Bi3P4S4Sb in P1; vdW-DF-cx (remark: doubtful: it includes the strain energy of another functional's geometry); formation energy: -0.09 eV per atom
ilmenite-type CuO3V in R-3; HSE; formation energy: -1.78 eV per atom
Ag2HgSnS2Se2 in P1; DFT-LDA (remark: doubtful: it includes the strain energy of another functional's geometry); formation energy: -0.22 eV per atom
GaNb in I41/amd; DFT-LDA (remark: doubtful: it includes the strain energy of another functional's geometry); formation energy: -0.35 eV per atom